compound, symmetry, case, functional, remark, result
CuNiPd6, P4/mmm, -, r2SCAN, "doubtful: the run may have ended in a false, metastable or unconverged electronic or spin state", DOS within ~0.4 eV of EF 1.085 states/eV per atom; spin polarisation near the Fermi level -37.58 %; largest atomic spin magnetic moment 1.081 Bohr magnetons
PtCr4Mo, F-43m, -, BEEF-vdW, -, DOS within ~0.4 eV of EF 1.007 states/eV per atom
Al4NiCu3Rh4, Amm2, -, PBEsol, -, DOS within ~0.4 eV of EF 0.508 states/eV per atom; excess enthalpy over a mechanical mixture of Fmmm RhCuAl and Fmmm RhNiAl 9.164 meV atom⁻¹
AlIn4N2As3, Cm, -, vdW-DF-cx, -, DOS within ~0.4 eV of EF 0.121 states/eV per atom
LaRh4Sn6, I-42m, -, mTASK, -, DOS within ~0.4 eV of EF 0.354 states/eV per atom
cubic ZrN, -, "point defect Ag_Zr, substitution level 1/27", r2SCAN+SOC, -, DOS within ~0.4 eV of EF 0.285 states/eV per atom
RhIn5, I4/mcm, "neutral In vacancy (9-fold site), 24-atom cell", PBEsol, -, DOS within ~0.4 eV of EF 0.397 states/eV per atom
Ni7Ru, Fm-3m, -, MS1, -, DOS within ~0.4 eV of EF 1.017 states/eV per atom; spin polarisation near the Fermi level -54.78 %; largest atomic spin magnetic moment 1.431 Bohr magnetons
SnCoMg2, P63/mmc, "point defect Sb_Sn, substitution level 1/8", r2SCAN+SOC, -, DOS within ~0.4 eV of EF 0.542 states/eV per atom
La2Nb2O5S2, I4/mmm, "N substituting for O (4-fold site), 20% N", HSE06, -, DOS within ~0.4 eV of EF 0.167 states/eV per atom
Y8P3Se4S, R-3m, "neutral point defect Se_i, simulation box of 32 atoms", HSE12s, -, DOS within ~0.4 eV of EF 0.282 states/eV per atom
SnRh5YP2, P4/mmm, -, HSE06, -, DOS within ~0.4 eV of EF 0.254 states/eV per atom
AlInTiHf, P4mm, "neutral point defect V_In, simulation box of 32 atoms", PBEsol, -, DOS within ~0.4 eV of EF 0.815 states/eV per atom
Os2USi2, Fmmm, "point defect Bi_Si, substitution level 1/16", PBEsol, -, DOS within ~0.4 eV of EF 1.240 states/eV per atom; spin polarisation near the Fermi level 2.90 %; net spin magnetization integrated over the cell 0.125 Bohr magnetons; largest atomic spin magnetic moment 1.595 Bohr magnetons
Ti3MnC2As2, P3m1, "point defect N_C (next to 3 Mn and 3 Ti), substitution level 1/8", r2SCAN, -, DOS within ~0.4 eV of EF 0.393 states/eV per atom; spin polarisation near the Fermi level -13.66 %; net spin magnetization integrated over the cell 8.078 Bohr magnetons; largest atomic spin magnetic moment 2.582 Bohr magnetons
La3SnO3, C2/m, "In substituting for Sn, 1 in 4", PBEsol, "doubtful: the average over energy may be far from the value at the Fermi level itself, and can even change the other way", DOS within ~0.4 eV of EF 0.238 states/eV per atom
Hf2ZrC3, C2/m, "neutral C vacancy (next to 3 Hf and 3 Zr), 24-atom cell", PBEsol, -, DOS within ~0.4 eV of EF 0.215 states/eV per atom
ZnAgPd2, P4/mmm, "point defect Ga_Zn, dopant: Ga, 25%", WC, -, DOS within ~0.4 eV of EF 0.267 states/eV per atom
Al4Au8Ca, C2/m, -, AM05, -, DOS within ~0.4 eV of EF 0.318 states/eV per atom
Hf2Si, I4/mcm, "point defect Nb_Hf, substitution level 1/16", optB88-vdW, -, DOS within ~0.4 eV of EF 0.447 states/eV per atom
Pb2FeLiO6, R3, -, HSE06, "doubtful: the cells may be in different spin or electronic states, so their differences needn't come from the stated change", DOS within ~0.4 eV of EF 0.001 states/eV per atom; largest atomic spin magnetic moment 4.108 Bohr magnetons
Al4In2N3P3, P1, -, r2SCAN, -, DOS within ~0.4 eV of EF 0.083 states/eV per atom
Al3RhHf2, R-3m, "neutral point defect Rh_Hf, simulation box of 24 atoms", r2SCAN, -, DOS within ~0.4 eV of EF 0.596 states/eV per atom
Hf4Ir3Cu, I4/mmm, "Zr substituting for Hf, 25% Zr", r2SCAN+SOC, -, DOS within ~0.4 eV of EF 0.562 states/eV per atom